[r2SCAN] Y4Fe2Ga5 (space group P2/m): bulk modulus = 72 GPa
[r2SCAN] C₂CoPa₂ (space group I4/mmm): states at Fermi level with spin-orbit coupling = 0.52 per eV per atom